Simulation summary

* monoclinic PtSnS2Se2 in C2/m, #12: PET-OMat-S+D3(BJ) (machine-learned potential) (remark: doubtful: it relaxed to a cell whose proportions differ from the given one's by over 8%) energy of formation -0.45 eV/atom
* orthorhombic Ru2ScLiO6 in Pmc21, #26: SevenNet-l3i5 (machine-learned potential) energy of formation -1.72 eV/atom
* Co2Ni in I4/mmm: PET-OMat-S (machine-learned potential) energy of formation 0.00 eV/atom
* tetragonal Al4Ta2Zr in I4/mmm, #139: r2SCAN+SOC energy of formation -0.43 eV/atom